Calculated properties

Task: estimate the HSE03 result for orthorhombic ordered Mg₀.₅Cd₀.₅Cu₂O₃ in Pmm2.
Answer: mixing enthalpy with respect to Pmmn MgCu₂O₃ and Pmmn CdCu₂O₃ 8.886 meV/atom